Computed values

adsorbate-free Al (111) facet, Mo atom (in Cl2MoO2; bonded to 2 Cl and 2 O, and to 3 Al of the surface) of reacted MoO2Cl2 (split into ClMo (on Al), 2 × O (on Al) and Cl (on Al)), θ = 0.91 nm⁻²
functional: r2SCAN+rVV10
remark: other products may be lower
shortest bond length Mo-Cl: 2.28 Å
longest bond length Mo-Cl: 2.94 Å
bond length Mo-O: 2.31 Å
shortest bond length Mo-Al (to the surface): 2.46 Å
longest bond length Mo-Al (to the surface): 2.69 Å
height above the adsorbate-free surface's top heavy atom: 1.8 Å

4H-SiC(0001), with one H on each top Si atom, after adsorbing 3.1 HF per nm², reaction HF(g) → HF(surface, split or whole), periodic surface cell, 0.98 nm² in area
functional: r2SCAN+rVV10
remark: this method missed its lab check on metals; a rebuilt layer, which a real surface needn't reach; on the hexagonally stacked one of this polytype's two terraces
mean reaction energy (from zero up to this coverage): -1.04 eV
mean reaction energy (from 2.0 per nm² up to this coverage): -1.13 eV

gas-phase reaction Pt(EtCp)Me3 → Pt(EtCp)Me2 + Me
functional: PBE0-D3(BJ)
Pt-C distance to the leaving ligand in the reactant: 2.052 Å
total Wiberg-Mayer bond order to the leaving ligand: 0.71
relaxed force constant of the bond that breaks: 252 N/m
Bader charge on the leaving ligand in the reactant: -0.12 e
electronic dissociation energy to unrelaxed fragments: 292 kJ/mol

reaction cod* → cyclo[CH2CH2CHCHCH2CHCHCH]* + H* on Si-terminated PtSi(011) (axes b < a < c), cod: 1,5-cyclooctadiene
functional: harmonic transition-state theory on r2SCAN+rVV10//rev-vdW-DF2
remark: the same calculation in rev-vdW-DF2 missed its lab check on barriers; the surface itself rearranges
log10 of the backward rate constant in s⁻¹ (300 °C, per site at unit coverages): -1.1

(10-12) twin boundary of WC (WC structure)
functional: r2SCAN meta-GGA
radius of the largest interstitial hole, to the nearest nucleus: 2.05 Å

Ag(100) + 12.0 Br/nm² (adsorbed on the bare surface), reaction HBr(g) → Br(surface) + 1/2 H2(g), periodic surface cell, 1.33 nm² in area
functional: RPBE//r2SCAN+rVV10
remark: r2SCAN+rVV10 missed its lab check; a rebuilt layer, which a real surface needn't reach
mean reaction energy (from zero up to this coverage): -0.35 eV

Cu2O (Pn-3m, #224), indium interstitial migration, path: the lowest for long-range travel, charge +1
functional: HSE06 hybrid DFT
remark: a rival form or path lies close; not checked against measurements
migration volume (positive if pressure raises the barrier): -9.9 Å³
slope of the migration barrier with tensile biaxial strain in the (001) plane (minimum over orientations): -29 meV/%
slope of the migration barrier with tensile biaxial strain in the (001) plane (maximum over orientations): 48 meV/%
slope of the migration barrier with tensile strain under uniaxial stress along [110] (minimum over orientations): -50 meV/%
slope of the migration barrier with tensile strain under uniaxial stress along [110] (maximum over orientations): 30 meV/%

Nb2N (P-31m, #162)
functional: r2SCAN meta-GGA
lattice constant a: 5.304 Å
lattice constant c: 4.977 Å
measured: a = 5.267, c = 4.988 Å (β)

H-covered Si(110) with one adatom bound to each topmost Si, etch step (*Si)(*SiH)2SiH + HF(g) + NH3(g) → (*Si)(*SiH)2SiF + H2(g) + NH3(g) (HF replacing H, with NH3 as the proton's relay), simulation box with 1.25 nm² in-plane area
functional: transition-state theory on HSE06-D3(BJ)//r2SCAN+rVV10 with a ωB97M-V cluster correction
remark: r2SCAN+rVV10 missed its lab check on barriers
log10 of the rate constant of crossing the barrier in s⁻¹ (from the adsorbed state, 25 °C): -6.1
log10 of the rate constant of crossing the barrier in s⁻¹ (from the adsorbed state, 250 °C): 1.1
log10 of the rate constant of crossing the barrier in s⁻¹ (from the adsorbed state, 600 °C): 4.9

one H trapped in an O vacancy in amorphous Ga2O3, 24 sampled electron trap sites, E_F at the CBM
functional: HISS
remark: a learned potential made the glass; not checked against measurements
share of sites whose stable charge is -1: 79 %
share of sites whose stable charge is +1: 21 %

gaseous Ru(OSi(NH2)3)(C2H5)(CO)2
functional: ωB97X-D3(BJ)
dipole moment: 3.95 D

the reaction SiH3SiHSiH3* → SiH3SiH* + SiH3* on Si/Ti-terminated C54-TiSi2(131) (axes a < b < c)
functional: rev-vdW-DF2
remark: not checked against measurements; an adsorbate has partly split
reaction energy (each species adsorbed separately): -0.83 eV

amorphous InGaZnO4, Zn atom (bonded to 5 O; 3.90 Å from the defect) at interstitial H (charge -1; as a hydroxyl; nearest metals Zn at 2.2 Å, Ga at 2.4 Å, Ga at 2.6 Å, In at 2.7 Å and Ga at 3.1 Å)
functional: HSE06 on r2SCAN geometries
remark: such values missed their lab check; a learned potential made the glass; the structure isn't a minimum in HSE06; metals trap two of the electrons, and in HSE06 such forms are almost never as stable as charge +1; includes a lasting rearrangement of the glass
quadrupole coupling C_Q of ⁶⁷Zn: 11.0 MHz

Dy-doped rutile TiO2 with 2 Dy replacing Ti and 1 O vacancy per 8 formula units, Imm2 symmetry, lowest in energy of the configurations tested, relaxed at zero stress, axes as in ideal rutile (a ≤ b)
functional: DFT-LDA
remark: the same calculation in PBEsol on the r2SCAN+rVV10 structure missed its lab check
optical permittivity along a: 5.44
optical permittivity along b: 5.44
optical permittivity along c: 6.03

beta-Si3N4, Sb_Si, spin state with total moment 0 μB for defect charge +1 and 1 μB for defect charge 0
functional: DD-r2SCAN
remark: one charge is never the lowest (negative U)
transition level above valence band (+1/0): 3.98 eV
transition level below conduction band (+1/0): 2.97 eV

gas-phase dissociative ionization e⁻ + InMe2(NHMe) → InMe(NHMe)⁺ + CH3 + 2 e⁻
functional: ωB97M-V//ωB97X-D3(BJ)
remark: not checked against measurements
thermochemical threshold energy at 0 K: 8.89 eV

the aqueous reaction H2O2 + Hf(OH)3(NHHf(OH)3) → Hf(OH)3(OOH) + Hf(OH)3(NH2), undissociated molecules at 1 mol/L in pure water, no explicit solvent
functional: ωB97M-V/SMD//B3LYP-D4
remark: checked against only a few measurements
Gibbs energy of reaction at 25 °C: -56.1 kJ/mol
electronic energy of reaction: -61.1 kJ/mol

bixbyite In2O3, F_i, minimum-energy configuration at every charge state
functional: HSE06 hybrid DFT
remark: the supercell may bias an open shell's anisotropy; not checked against measurements
transition level above the valence band top at a hydrostatic volume change of -1.5% (0/-1): 0.961 eV
transition level above the valence band top at a hydrostatic volume change of +1.5% (0/-1): 1.009 eV
transition level above the valence band top at -2% biaxial strain in the (001) plane in the most favourable orientation (0/-1): 1.003 eV
transition level above the valence band top at +2% biaxial strain in the (001) plane in the most favourable orientation (0/-1): 1.061 eV
transition level above the valence band top at -1% strain under uniaxial stress along [110] in the most favourable orientation (0/-1): 0.986 eV
transition level above the valence band top at +1% strain under uniaxial stress along [110] in the most favourable orientation (0/-1): 1.015 eV

atomic O adsorbed on aminated monoclinic HfO2(001), with 3.8 bridging NH2 and 3.8 bridging OH per nm², coverage 0.95 per nm², reacted: NOH2 (with NH2 from the surface, on Hf)
functional: r2SCAN+rVV10
remark: not checked against measurements; the surface is metastable, as it has a lower form; other products may be lower
reactive adsorption energy from the gas (negative if exothermic): -3.43 eV

reaction Ru(tmm)(CO)3(g) + 11/3 O3(g) → Ru(s) + 4 CO2(g) + 3 CO(g) + 3 H2O(g), tmm: trimethylenemethane
functional: rev-vdW-DF2
remark: this method missed its lab check, putting depositions too far uphill
electronic reaction energy: -25.57 eV
reaction free energy with each gas at 1 bar (200 °C): -29.15 eV
reaction free energy with each gas at 1 bar (300 °C): -29.90 eV
reaction free energy with each gas at 1 bar (400 °C): -30.64 eV

monoclinic HfO2, space group P21/c, doped with indium (6.25% of cation sites) and containing 1.56% compensating oxygen vacancies, unstressed, disorder represented by a single Hf30In2O63 quasirandom cell
functional: DFT (PBEsol)
remark: not checked against measurements
mean optical permittivity: 4.92

calcium- and zirconium-codoped wurtzite AlN, with 8.33% and 8.33% of cation sites occupied, respectively, (0001) film, ε_xx = ε_yy = +2%, single SQS cell (Al40Ca4Zr4N48)
functional: r2SCAN+rVV10
remark: this method missed its lab check
electromechanical coupling kt²: 16.1 %

Ta substituting for one Si atom at a depth of 0.4 Å in Si-terminated NbSi2(10-12)
functional: rev-vdW-DF2
height of Ta above the clean surface's top atoms: -0.09 Å
displacement of Ta from the lattice site: 0.44 Å
distance from Ta to the nearest Si: 2.58 Å
distance from Ta to the nearest Nb: 2.70 Å
Bader charge of Ta: 0.39 e
largest displacement of a host atom: 0.83 Å

bare W(110), reaction CH3S* → CH3* + S* at a full inhibitor layer of methanethiol (bound by MeSH → CH3S* + ½ H2; 8.1 per nm²), 1.48 nm² cell
functional: transition-state theory on optB88-vdW//r2SCAN+rVV10
remark: r2SCAN+rVV10 missed its lab check on layers' densities and losses; a higher saddle may lie on the way; other bonds change too; the product can fall back, so it assumes a further step that takes 1 s; the products may lie far above their lowest places
log10 of the net rate per site in s⁻¹, ignoring competing reactions (150 °C): -2.9
log10 of the net rate per site in s⁻¹, ignoring competing reactions (250 °C): -2.3
log10 of the net rate per site in s⁻¹, ignoring competing reactions (350 °C): -2.0
log10 of the net rate per site in s⁻¹, ignoring competing reactions (450 °C): -1.7